DFT results

1. CuCd2GaTe4 (space group I-4), (110) surface: DFT-r2SCAN surface energy 0.52 J/m2
2. TmAuAl2 (space group Cmcm, no. 63), (100)-oriented surface: DFT-r2SCAN surface energy 1.46 J/m2
3. Y4Rh9Si5 (space group R-3m, no. 166), (10-14)-oriented surface: DFT-r2SCAN surface energy 1.82 J/m2
4. BaTm2O4 (space group Cmcm, no. 63), (131)-oriented surface: DFT-r2SCAN surface energy 1.00 J/m2